At the SevenNet-0 (machine-learned potential) level, Bi2ScTiO6 in R3, #146 (remark: doubtful: the cell and its end members may not have kept one structure) shows a formation energy referenced to the R3c phases of BiScO3 and BiTiO3 of -8.014 meV/atom.